Cd₂Cr₄CAs (space group P3̄m1, No. 164)
functional: PET-OMat-S (machine-learned potential)
remark: not the ground state; doubtful: it relaxed to a cell whose proportions differ from the given one's by over 8%; without LO-TO splitting
top zone-centre optical mode: 632 1/cm

Ru6CoAl (space group Pm-3)
functional: r²SCAN
E$_f$: 0.22 eV/atom

GdPtPO (space group P4/nmm)
functional: PBEsol+SOC
density of states within about 0.2 eV of the Fermi energy: 0.404 states/eV per atom
maximum local spin moment: 6.704 Bohr magnetons
largest single-atom μ$_{orb}$ (magnitude): 0.041 Bohr magnetons

LiAgSnN2 (space group P-4m2)
functional: LDA
remark: without LO-TO splitting
top zone-centre optical mode: 577 1/cm

tetragonal Cs$_2$AgBr$_7$ (cesium silver bromide) (space group I4/mmm, #139)
functional: PET-OMat-S (machine-learned potential)
volume per atom: 39.6 Å^3/atom

monoclinic Mg$_2$S$_2$SeZn (space group C2, #5)
functional: PET-OMAD-S (machine-learned potential)
E$_f$: -1.11 eV/atom

tetragonal Pu$_3$Si$_2$ (plutonium silicide) (space group P4/mbm, #127)
functional: PET-OMat-S (machine-learned potential)
remark: without LO-TO splitting
top zone-centre optical mode: 352 1/cm

Rh (space group Fm-3m)
functional: LDA
density of states within about 0.2 eV of the Fermi energy: 1.323 states/eV per atom
Fermi velocity averaged over the Fermi surface: 6.080 10⁵ m/s